Computed values

[harmonic transition-state theory on r2SCAN+rVV10//rev-vdW-DF2] reaction Ru(cyclo[C(CHCH3)CHCHCHCH])(dmpd)* → Ru(dmpd)* + cyclo[C(CHCH3)CHCHCHCH]* on Ru(0001), dmpd: 2,4-dimethylpentadienyl (remark: the same calculation in rev-vdW-DF2 missed its lab check on barriers): log10 of the reverse rate coefficient in s⁻¹ per surface site at 300 °C, for unit coverages of the reacting species = 2.9
[harmonic transition-state theory on optB88-vdW//rev-vdW-DF2] the reaction H2* + Cl* → HCl* + H* on Co/Si-terminated CoSi(100) precovered with 8.5 Cl per nm², 1.17 nm² cell (remark: the same calculation in rev-vdW-DF2 missed its lab check on clean surfaces' barriers; the surface itself rearranges; the barrier may be too high, as the path starts above the reactants' lowest state): log10 of the reverse rate coefficient in s⁻¹ per surface site at 300 °C, for unit coverages of the reacting species = 0.2